Computed values

- VNbW2O10 (P4mm), neutral W interstitial, 28-atom cell: DFT-r2SCAN largest shift of a host atom 0.754 Å
- ZrPd$_{2}$Si$_{2}$ (I4/mmm, no. 139), neutral N interstitial (N$_\text{i}$), supercell of 25 atoms: DFT-r2SCAN largest shift of a host atom 0.199 Å
- Y$_{8}$P$_{3}$Se$_{4}$S (R-3m, no. 166), neutral interstitial Se (Se$_\text{i}$), supercell of 32 atoms: DFT-r2SCAN largest shift of a host atom 0.510 Å
- Sr4Au5Ge3 (Cm), neutral He interstitial, 36-atom cell: DFT-r2SCAN largest shift of a host atom 0.595 Å
- Ba$_{2}$LaZrO$_{6}$ (C2/m, no. 12), neutral O-site vacancy (V$_\text{O}$) (3-fold site), supercell of 30 atoms: DFT-r2SCAN largest shift of a host atom 0.264 Å
- Ba$_{2}$PdAu$_{6}$Si (R-3m, no. 166), neutral interstitial Ba (Ba$_\text{i}$), supercell of 30 atoms: DFT-r2SCAN largest shift of a host atom 1.462 Å
- MgMoO$_{4}$ (Cmcm, no. 63), neutral Cu interstitial (Cu$_\text{i}$), supercell of 36 atoms: DFT-HSE06 largest shift of a host atom 0.163 Å
- La$_{3}$PtSi$_{3}$ (P-1, no. 2), neutral Si-site vacancy (V$_\text{Si}$) (next to 2 Si), supercell of 28 atoms: DFT-r2SCAN largest shift of a host atom 0.266 Å
- Au$_{2}$InAl$_{3}$ (P-4m2, no. 115), neutral interstitial Au (Au$_\text{i}$), supercell of 24 atoms: DFT-r2SCAN largest shift of a host atom 0.124 Å
- InNbO4 (Pnc2), neutral Nb interstitial, 24-atom cell: DFT-HSE06 largest shift of a host atom 0.177 Å
- Zr$_{8}$N$_{7}$ (C2/m, no. 12), neutral interstitial N (N$_\text{i}$), supercell of 30 atoms: DFT-r2SCAN largest shift of a host atom 0.043 Å
- frankdicksonite (BaF$_{2}$), neutral interstitial Ba (Ba$_\text{i}$), supercell of 24 atoms: DFT-HSE06 largest shift of a host atom 0.315 Å